First-principles data

* La2YCu2 (P4/mbm): r²SCAN (remark: metallic, and in good metals electrons carry most of the heat) bulk over shear modulus 4.86, longitudinal sound speed 3.19 km/s, transverse sound speed 1.28 km/s, mean sound speed 1.45 km/s, Debye temperature 146 K, minimum lattice thermal conductivity 0.36 W/(m K)
* La2Pd3PtAs4 (P-4m2): HSE calculated band gap 0.00 eV
* orthorhombic ThNi (Pnma): r²SCAN elastic constant (C44) 37.1 GPa, elastic constant (C55) 13.9 GPa, elastic constant (C66) 14.9 GPa
* BaRh2Sn3 (Cmcm): r²SCAN field gradient Vzz (Ba) 6.75 ×10²¹ V/m², field gradient's asymmetry (Ba) 0.90, quadrupole coupling size (Ba) 38.5 MHz, highest NQR line (Ba) 21.7 MHz, field gradient Vzz (Rh) -3.59 ×10²¹ V/m², field gradient's asymmetry (Rh) 0.44